According to r²SCAN, the neutral point defect Va_{Li} in triclinic Li₆Zr₆HCl₁₈ (space group P1, #1) (site 1a at 0.88 0.07 0.63, Li-rich) has an E_f (unrelaxed) of 2.45 eV and a change in total magnetic moment of 1 μB.
At the r2SCAN with HSE06 band edges level, the point defect Al_{N} in monoclinic calcium aluminum nitride (Ca₃AlN₃) (space group P2₁/c, #14) (site 4e at 0.34 0.07 0.68, in the growth that favours it most) shows a formation energy for E_F in the middle of the band gap of 5.79 eV.
At the r²SCAN level, a self-trapped hole (STH) in scheelite-type calcium molybdate (space group I4₁/a, #88) shows a trapping energy of 0.41 eV, an energy level above the valence band maximum of 1.33 eV, a distortion energy E_dist of 0.92 eV and a hopping energy barrier E_hop of 0.08 eV.
According to r2SCAN with HSE06 band edges, the point defect Oᵢ in rhombohedral calcium hafnium oxide (Ca₂Hf₇O₁₆) (space group R3̄, #148) has a spectral width of the emission at T = 300 K (e⁻ capture, initial q = +1) of 0.80 eV.